First-principles data

Compound & Symmetry & System & Method & D(E) averaged from about 0.2 eV below to about 0.2 eV above E$_F$ [states/eV per atom] & Spin polarization near E$_F$ [%] & Maximum site-projected spin moment [μ_B] \\
\hline
Co$_2$MnPb$_2$Ru & P$\bar{3}$m1 & uniaxial ε_[1$\bar{1}$00] = +1.5%, ε$_⊥$ = 0 & DFT (r2SCAN) & 0.491 & 7.85 & 3.781 \\